{"formula": "MnCdSSe", "sg": "R3m, No. 160", "xc": "DFT-r2SCAN", "remark": "not the ground state", "maximum atom-resolved spin moment [Bohr magnetons]": 4.413}
{"formula": "Ta2LuAlO8", "sg": "P2, No. 3", "xc": "SCAN", "formation energy per atom [eV/atom]": -3.35}
{"formula": "L12 PdCu3", "sg": "Pm-3m", "case": "started as P4/mmm (form 2)", "xc": "DFT-PBE", "D(E) averaged from about 0.2 eV below to about 0.2 eV above EF [states/eV per atom]": 0.369, "relative energy E_rel vs. the P4/mmm (form 1) polymorph [meV per atom]": 3.14}
{"formula": "V2NaO5", "sg": "Pmmn, No. 59", "xc": "DFT-r2SCAN", "maximum atom-resolved spin moment [Bohr magnetons]": 0.392}